Formula & Case & Theory & Remark & Result \\
\hline
single W-for-Si substitution 5.1 Å under the mixed Si–Ti termination of Ti$_{5}$Si$_{3}$(0001) & - & BEEF-vdW on rescaled rev-vdW-DF2 geometries & the same calculation in rev-vdW-DF2 missed its lab check on pure metals; run without spin, though it may be magnetic & substitutional energy of W at the Si site (μ_W and μ_Si from the pure solids) 3.24 eV \\
H in place of one Ni atom 1.4 Å below the Al-terminated NiAl(100) surface & H sits at the side of the vacancy, whose formation is included & r2SCAN+rVV10 on rescaled rev-vdW-DF2 geometries & the same calculation in rev-vdW-DF2 missed its lab check on pure metals; the clean slab may be magnetic; metastable, as the impurity lies lower away from the site & ΔE$_{sub}$ for H replacing Ni, gas-phase ½ H$_{2}$ and ferromagnetic solid Ni references 1.39 eV \\